* Pb<sub>2</sub>HfTiO<sub>6</sub> in Amm2: RPBE (remark: doubtful: it includes the strain energy of another functional's geometry) enthalpy of formation -2.22 eV atom⁻¹
* Ti<sub>2</sub>SiTe<sub>6</sub> in C2/m, +2% biaxial strain parallel to (001), zero out-of-plane strain: PBE+D3(BJ) (remark: doubtful) energy difference ΔE with respect to the unstrained lattice 7.078 meV/atom
* LaYRu<sub>4</sub>Sb<sub>4</sub> in C2/m, +1.5% axial strain along [001] at fixed cross-section: DFT (PBE) average nearest-neighbor distance 2.758 Å, shortest Ru–neighbor distance in the first coordination shell 2.576 Å, maximum first-shell bond length around ruthenium 2.609 Å
* 4H-silver: DFT (PBEsol) (remark: without LO-TO splitting) highest optical phonon frequency at Γ 178 cm⁻¹
* TiSn<sub>2</sub>S<sub>3</sub>Se<sub>3</sub>, ultrathin sheet: HSE06 hybrid DFT computed E<sub>g</sub> 0.87 eV
* Mn<sub>6</sub>ZnGeC<sub>2</sub> in P4/mmm, uniaxially strained by +1.5% along [001]: SevenNet-l3i5 (machine-learned potential) average volume per atom 11.3 Å³ per atom
* Ru in Fm-3m: r2SCAN meta-GGA electronic density of states near the Fermi level (within about 0.2 eV) 1.045 states/eV per atom, average Fermi velocity 7.052 10⁵ m/s, G<sub>VRH</sub> 192.6 GPa, Young's modulus E in the Hill approximation 484.2 GPa, elastic tensor component C<sub>11</sub> 500.8 GPa, elastic tensor component C<sub>12</sub> 248.3 GPa; vs observed: Ru (P63/mmc): shear modulus 176 GPa, Young's modulus 413.7 GPa (annealed)
* BaO6BrCl in Cc, +2.4% biaxial strain in the (010) plane: DFT (PBEsol) computed E<sub>g</sub> (direct) 4.160 eV